Calculated properties

Crystal & System & Theory & Remark & Biaxial strain of the α-In2Se3-type Ga2Se3 layer [%] & Biaxial strain of the SnSe2 layer [%] \\
\hline
1L-SnSe2 on polar 1L-Ga2Se3 (α-In2Se3 type) & 1×1 on 1×1 cells, the polar layer strained to fit & r2SCAN+rVV10 & not checked against measurements & 1.04 & 0.00 \\